DFT results

NiGeS3 (space group P-31m) | r2SCAN+rVV10 | formation energy: -0.34 eV atom⁻¹
LiAu2F6 (space group P321), on the lattice of LiCu2F6 | r²SCAN | theoretical energy gap: 0.00 eV
Sr4ZnCdSn4O2S12 (space group No. 81) | GGA-PBEsol | lowest zone-center optical phonon frequency (negative if imaginary): 48.32 cm⁻¹ | average electronic part of the relative permittivity: 5.322 | long-wavelength refractive index n_∞ averaged over polarisation directions: 2.307
ZnSc2GeN4 (space group No. 121) | HSE | lowest zone-center optical phonon frequency (negative if imaginary): 167.8 cm⁻¹
Sn4GeTe5 (space group I4) | HSE (remark: doubtful) | theoretical lowest direct band-gap energy E_dir: 0.406 eV
TiO (space group P-62m) | r2SCAN+SOC | density of states N(E) averaged over approximately E_F ± 0.2 eV: 0.109 states/eV per atom
PdAu5Ag4 (space group No. 65) | WC | density of states N(E) averaged over approximately E_F ± 0.2 eV: 0.272 states/eV per atom
BaCaSnAs2 (space group No. 36) | BLYP | hole eff. mass (directional harmonic avg.): 0.292 m₀
GdCoGe3 (space group I4mm) | r²SCAN | net magnetization: 1.39 μB/atom
Ba2Mg2AgAu3Zn2 (space group C2) | r²SCAN | ⟨d⟩ from the Ba site to its 8 NNs: 3.397 Å
Ta2IrGe2 (space group No. 127) | BEEF-vdW | density of states N(E) averaged over approximately E_F ± 0.2 eV: 0.819 states/eV per atom
HgAsSb (space group P3m1) | HSE | mean atomic volume: 26.4 Å^3/atom